Calculated properties

Compound  Symmetry  System  Method  Remark  Result
loss of the acac ligand from gas-phase Mn(OH)(acac) to give Mn(OH)  -  acac: acetylacetonato  B2GP-PLYP-D3(BJ)//ωB97X-D3(BJ)  not checked against measurements  bond dissociation energy at 0 K 4.58 eV
bulk BP (F-43m) in which 1.56% of the phosphorus sites are occupied by silicon (impurity density 6.7×10²⁰ cm⁻³)  -  periodic neutral impurities, r2SCAN lattice of the undoped host, spin-orbit coupling neglected  HSE06 on r²SCAN geometries  not checked against measurements  Fermi level below the valence band edge 0.222 eV; Fermi level below the conduction band edge 2.082 eV
subsurface interstitial N under the Si/Ti-terminated TiSi(210) surface  -  axes b < c < a, the most weakly bound atom of an adsorbed layer of 10.3 N atoms/nm² (10 per cell), with the others left on the surface, most stable site 2.15 to 4.3 Å deep  rev-vdW-DF2  this method missed its lab check on pure metals; the layer reconstructs the surface, and other reconstructions may be lower; reference state: metastable, as a structure with one of the layer's atoms under the surface lies lower  energy relative to N on the surface 0.58 eV
diamond cubic elemental silicon  Fd-3m  Te-Zn pair (Te(Si)–Zn(Si)), charge +1, spin 1/2, about Cs symmetry, nucleus: Si with 4 Si at 2.36 to 2.37 Å, 3.8 Å from the atom with the most spin, mean of 2 alike  HSE06 hybrid DFT  probably depends on the cell's size  net spin on the atom (in its Voronoi cell) 0.029 electrons; net s spin on the atom (in its PAW sphere) 0.001 electrons; net p spin on the atom (in its PAW sphere) 0.013 electrons; net d spin on the atom (in its PAW sphere) 0.001 electrons
tetragonal rutile tin(IV) oxide  -  Sn-site Ni (Ni(Sn)), global-minimum configuration found for each charge state  HSE06 hybrid DFT  the supercell may bias an open shell's anisotropy; not checked against measurements  slope of the formation energy with tensile biaxial strain in the (001) plane (charge -2, Fermi level at the valence band top) -38 meV/%; slope of the formation energy with tensile strain under uniaxial stress along [100] (charge -2, Fermi level at the valence band top) -8 meV/%
rhombohedral Bi₃SbTe₆  R-3m  interstitial Ar atom (Arᵢ), ordered phase of the alloy, optimal growth conditions for incorporation, Ar chemical potential 0 eV relative to its elemental reference  r²SCAN+rVV10 with HSE06 band edges  a lower state may be missing; not converged with the cell's size; not checked against measurements  formation energy with Fermi level at valence band top (charge +4) 2.06 eV; formation energy with Fermi level at valence band top (charge +3) 2.44 eV; formation energy with Fermi level at valence band top (charge +2) 2.34 eV; formation energy with Fermi level at valence band top (charge 0) 1.86 eV; formation energy with Fermi level in mid gap 1.86 eV
TaCl₅ precursor or reactant on an unpassivated β-Si₃N₄(0001) surface  -  molecular adsorbate, areal density 0.67 nm⁻²  r²SCAN+rVV10  partly dissociated, with a bond stretched by over 18%; the surface is metastable, as it has a lower form  deformation energy of the surface 1.43 eV; deformation energy of the adsorbate 2.79 eV; interaction energy of the deformed adsorbate and surface -8.77 eV; nonlocal dispersion term of the adsorption energy -0.66 eV; zero-point energy change on adsorption 0.05 eV; highest harmonic wavenumber of the adsorbate 456 cm-1
aqueous acid attack by H₃O⁺ on cluster-modeled SiO₂ (SiF₃-OSi(OH)₃) with hydrolytic Si-O bond rupture  -  no added explicit water, 1 mol L⁻¹ etchant, associative reaction path  DLPNO-CCSD(T)/CBS//B3LYP-D4 plus ωB97M-V/SMD solvation  this method missed its lab check; with so few waters the barrier may be far off  Gibbs energy barrier at 25 °C (largest rise from the reactants or any minimum reached first) 117.0 kJ/mol; log10 of the Eyring rate per bond in s⁻¹ (25 °C, 1 mol/L of etchant) -7.7
gas-phase dissociative ionization e⁻ + GaCl2(iPr-amd) → GaCl2 + iPr-amd⁺ (rearranged) + 2 e⁻  -  iPr-amd: N,N'-diisopropylacetamidinato  r²SCAN-D4//ωB97X-D3(BJ)  not checked against measurements  thermochemical threshold energy at 0 K 9.75 eV
product complex of the gas-phase oxygen transfer IrCp + N2O → IrOCp + N2  -  triplet electronic state  ωB97X-D3(BJ)  -  entropy at 298 K and 1 bar relative to the separated reactants -154.9 J/(mol K); Ir-N distance (shorter additional bond between the two reactants) 1.98 Å; Ir-N Mayer bond order (shorter additional bond between the two reactants) 0.67; Ir-N distance (longer additional bond between the two reactants) 3.08 Å; Ir-N Mayer bond order (longer additional bond between the two reactants) 0.13; total Hirshfeld charge on the first reactant's atoms 0.23 e
c-boron nitride  -  B-site Cr (Cr(B)), charge -1, spin 2, about Cs symmetry, nucleus: B with 4 N at 1.49 to 1.59 Å, 2.6 Å from the atom with the most spin, mean of 4 alike  HSE06 hybrid DFT  -  quadrupole coupling eQVzz/h of ¹¹B -0.63 MHz; field-gradient asymmetry η 0.49; net spin on the atom (in its Voronoi cell) 0.025 electrons; net s spin on the atom (in its PAW sphere) 0.002 electrons; net p spin on the atom (in its PAW sphere) 0.004 electrons
O-site F dopant in amorphous InGaZnO (In/Ga/Zn = 1/3/2)  -  -  r2SCAN meta-GGA  a learned potential made the glass; not checked against measurements  standard deviation over sites of the Fermi level, counted upwards from the conduction band minimum, at which the ion takes two electrons and parts into a neutral O vacancy and a distant ion (charge +1) 0.20 eV
amorphous gallium-zinc oxide (1:5 Ga:Zn)  -  O atom (bonded to 1 Ga and 2 Zn; 3.50 Å from the defect) at an O vacancy holding one H (charge +1; as H on metal; the missing O was bonded to 1 Ga and 3 Zn; nearest metals Ga at 1.8 Å, Zn at 2.0 Å, Zn at 2.5 Å, Zn at 2.7 Å and Ga at 3.2 Å)  LAK on r²SCAN geometries  such values missed their lab check; a learned potential made the glass  quadrupole coupling C_Q of ¹⁷O 3.60 MHz
orthorhombic hafnium(IV) oxide  Pca2₁  Y-Y pair (Y(Hf)–Y(Hf)), charge -1, spin 1/2, about C1 symmetry, nucleus: Hf with 7 O at 2.03 to 2.28 Å, 4.51 Å from the atom with the most spin  HSE06 hybrid DFT  this charge is never the stable one; the electron may be partly the host's own  net spin on the atom (in its Voronoi cell) 0.002 electrons; net p spin on the atom (in its PAW sphere) 0.001 electrons; net d spin on the atom (in its PAW sphere) -0.001 electrons
reaction Ru(cyclo[CH2CHCHCHCHCH])(PhEt)* → Ru(PhEt)* + cyclo[CH2CHCHCHCHCH]* on Ru(0001)  -  PhEt: ethylbenzene  harmonic transition-state theory on rev-vdW-DF2  this method missed its lab check on barriers; an adsorbate's ring lies on the surface, and has nearly left its metal; only an estimate, as no saddle converged  log10 of the forward rate constant in s⁻¹ (200 °C) 9.2; log10 of the forward rate constant in s⁻¹ (300 °C) 10.0; log10 of the forward rate constant in s⁻¹ (400 °C) 10.6
the reaction TiI4* → TiI3* + I* on Al-terminated Al3Ti(110) precovered with 7.1 CH3 per nm²  -  1.4 nm² cell  rev-vdW-DF2  this method missed its lab check on clean surfaces' barriers; the layer has a lower arrangement that the search missed; the layer rearranges into a lower form than its reference; the search may have missed a lower arrangement of the layer; the layer is metastable; it binds differently on the clean surface  energy of the transition state less that on the clean surface, both relative to the gas 3.98 eV
the reaction AlH(CH3)2* → Al(CH3)2* + H* on Al-terminated Al3Ta(110) precovered with 8.6 CH3O per nm²  -  1.4 nm² cell  harmonic transition-state theory on RPBE//rev-vdW-DF2  the surface itself rearranges; the layer rearranges into a higher form than its reference, and a lower one may exist; an adsorbed state may be short-lived; the layer has a lower arrangement that the search missed; the barrier may be too low, as DFT didn't follow the whole path; the reactant is unbound in this method, so this means little  log10 of the forward rate constant in s⁻¹ (200 °C) 4.9; log10 of the forward rate constant in s⁻¹ (300 °C) 6.2; log10 of the forward rate constant in s⁻¹ (400 °C) 7.1
solid SrF₂  Fm-3m  etch reaction SrF2(s) + HCOOH(g) → SrF(HCOO)(g) + HF(g)  HSE06-D3(BJ)//r²SCAN+rVV10  only r2SCAN+rVV10 has a lab check's verdict  overall reaction energy per atom removed 4.15 eV
amorphous La2O3  -  reaction La-O + H2 → La-H + H-O of one molecule with one La-O bond, at one 2.41 Å bond picked as typical, with the attacked La bonded to 7 O, and the leaving O to 3 La at angles of 104° and 122° to the bond, with the molecule beside it, before it reacts  r²SCAN+rVV10  a learned potential made the glass; other bonds change too  distance from the attacked La to the leaving O 2.41 Å; distance from the attacked La to the molecule's attacking H 2.60 Å; distance from the molecule's attacking H to the transferred H 0.77 Å; distance from the leaving O to the transferred H 2.63 Å
zincblende aluminium arsenide  -  Al-site Cr (Cr(Al)), charge state -1, 4 unpaired electrons  HSE06 hybrid DFT  from a small supercell, whose images affect the defect strongly; the force constants are rough  stretching force constant between Cr and As (the 4 nearest As) 5.3 eV/Å²
bilayer of α-In2Se3-type In2S3 (fourfold side up) on α-In2Se3-type In2S3 (fourfold side down) in AbBcA AcBbA stacking  -  P = 4 GPa along the layer normal, ABC notation starting at the bottom, uppercase for anion sites  HSE06-D3(BJ) on r²SCAN+rVV10 geometries  not checked against measurements; a layer's own planes slip at some shifts, so it may keep its form only by symmetry; sensitive to the layer spacing, which this method didn't relax  energy (enthalpy) relative to AbBcA BaCcB stacking 384.27 meV per unit cell
pre-abstraction complex for HfI₄ + GeH₃ → HfI₃ + GeH₃I (gas phase)  -  doublet state  PW6B95-D3(BJ)//ωB97X-D3(BJ)  not checked against measurements; strong spin-orbit coupling is left out  enthalpy at 298 K relative to the separated reactants -42.7 kJ/mol
α-aluminum(III) oxide  -  C-Cl pair (C(Al)–Cl(O)), charge +1, spin 1/2, about C1 symmetry, nucleus: O with 1 C at 1.40 Å and 3 Al at 1.95 to 2.18 Å, 1.4 Å from the atom with the most spin  PBEsol on HSE06 geometries  -  isotropic ¹⁷O hyperfine coupling a -20.3 MHz; axial ¹⁷O hyperfine coupling b (A∥ = a + 2b) -9.63 MHz; quadrupole coupling eQVzz/h of ¹⁷O -8.68 MHz; net spin on the atom (in its Voronoi cell) 0.053 electrons
gas-phase reaction Hf(MeCp)2(CH3)2 + cyclo[OSiH2OSiH2] → Hf(OSiH2OSiH2(cyclo[C(CH3)CHCHCHCH]))(MeCp)(CH3)2  -  second reactant: a molecular model of a siloxane ring of two Si; surface modeled: silica  ωB97X-D3(BJ)  -  reaction entropy at 298 K and 1 bar -124.7 J/(mol K); zero-point contribution to the reaction enthalpy -4.2 kJ/mol
amorphous indium-zinc oxide (1:3 In:Zn)  -  Zn atom (bonded to 4 O at 1.96 to 2.03 Å), no defects, quench #7  r2SCAN meta-GGA  such values missed their lab check; a learned potential made the glass  quadrupole coupling C_Q of ⁶⁷Zn -17.3 MHz; field-gradient asymmetry η 0.39
ZrO₂(-111) (monoclinic, hydroxylated, bridging OH at 4.5 nm⁻²)  -  C atom (bonded to 2 O and C) of intact adsorbed EtCOOH, coverage = 0.75/nm2  HSE06 ΔSCF on r²SCAN+rVV10 geometries  its lab check passed, but had no case like this; at best metastable, as a reacted form is lower; a bond of the surface opens; less sure, as electrons probably drifted into a level that the hole pulls down  core-level C 1s binding energy (from the vacuum level of the adsorbate-free surface, calibrated to one measured line) 293.90 eV
a shorted capacitor of polar (Pca21) HfO2 (001) between Ti-ended TiC(111) electrodes  -  8 cation planes thick, rock-salt TiC strained to fit the film, abrupt single-domain model, polarization counted from cubic fluorite  r²SCAN+rVV10  the same calculation in HSE06 missed its lab check; the film became distorted at an interface  electron barrier (interface that the polarization points away from) 1.07 eV; electron barrier (interface that the polarization points toward) 0.55 eV; hole barrier (interface that the polarization points away from) 3.85 eV; hole barrier (interface that the polarization points toward) 4.38 eV
TiN(100) with one Ti at 2.2 Å depth replaced by Ru  -  -  BEEF-vdW on rescaled rev-vdW-DF2 geometries  the same calculation in rev-vdW-DF2 missed its lab check on pure metals  substitution energy (Ru taken from solid Ru, Ti returned to solid Ti) 4.62 eV; segregation energy (from the like site 4.2 Å deep, negative if this site is favored) -0.49 eV
solid Fe(C20H28) (C20H28 has SMILES CC(C)(C)C([c-]1cccc1)C([c-]1cccc1)C(C)(C)C)  -  molecular lattice, primitive orthorhombic, sp. gr. Pbca, Z = 8  r²SCAN-D4//rev-vdW-DF2  the same calculation in rev-vdW-DF2 missed its lab check on differences between like compounds  static sublimation energy (no vibrations) 109.2 kJ/mol; sublimation enthalpy at 298 K (estimated as the static energy minus 2RT) 104.3 kJ/mol; D4 dispersion part of the static sublimation energy 75.0 kJ/mol
amorphous indium-zinc oxide (1:1 In:Zn)  -  O atom (bonded to 3 In and 1 Zn; 3.96 Å from the defect) at interstitial H (charge +1; as a hydroxyl; nearest metals In at 2.6 Å, In at 2.7 Å, In at 2.7 Å, In at 2.8 Å and In at 2.9 Å)  r2SCAN meta-GGA  not checked against measurements; a learned potential made the glass; without the cell's charged background, about 0.2 eV higher per unit of positive charge; with the core hole its sign may differ  initial-state O 1s binding-energy shift (relative to its element's mean in the defect-free film) 0.20 eV; initial-state O 1s binding-energy shift (relative to the same atom without the defect) 0.03 eV
HfZrO4  Pc  Sc on Hf's site next to interstitial H, polar orthorhombic phase, Hf and Zr in alternate (001) planes, charge -1, spin 1/2, about C1 symmetry, nucleus: Zr with 7 O at 2.05 to 2.25 Å, 3.54 Å from the atom with the most spin  r²SCAN on HSE06 geometries  this charge is never the stable one  net spin on the atom (in its Voronoi cell) 0.020 electrons
Cl on O's site in amorphous Ga-Zn oxide (Ga:Zn = 1:1)  -  at an O site originally bonded to Ga at 1.83 Å, Ga at 1.84 Å, Zn at 1.98 Å  DD-PBE0  a learned potential made the glass; not checked against measurements; one site in one model; includes a lasting rearrangement of the glass  Fermi level, counted upwards from the conduction band minimum, at which the ion takes two electrons and parts into a neutral O vacancy and a distant ion (charge +1) -0.52 eV